MoSTe (space group R3m) by PBE+D3(BJ) → calculated E_gap 0.3 eV